Calculated properties

1. ScPd$_4$As$_2$(001) slab (P4$_2$/mnm), 8.0 Å slab: HSE06 calculated E$_{gap}$ 0.0 eV